Crystal; Symmetry; System; Theory; K_0 [GPa]
HfV3Cd2C2; P3m1; -; PET-OMat-S (machine-learned potential); 119
Mg3Rh4Ga; P4/mmm; -; MACE-MPA-0 (machine-learned potential); 122
magnesium niobate; P-31m; -; SevenNet-l3i5 (machine-learned potential); 115
TaMnIr6; P4/mmm; -; MACE-MPA-0 (machine-learned potential); 331
VPtGa; Cmcm; -; MACE-MPA-0 (machine-learned potential); 164
TaAu3; Pmmn; keeping the ZrAu3 lattice; DFT-PBEsol; 155
YPd2Mg3; P6/mmm; -; DFT-HSE06; 71
MgZn3Se4; P-4m2; -; BLYP; 56
SrZn2Ga2; P4/nmm; -; MACE-MPA-0 (machine-learned potential); 45
RuIn2; P4/mmm; -; PET-MAD-S 1.6 (machine-learned potential); 109
YRu2Zn3; P6/mmm; -; PET-OMat-S (machine-learned potential); 120
TaPd5Zn4; P4/mmm; -; DFT-r2SCAN; 171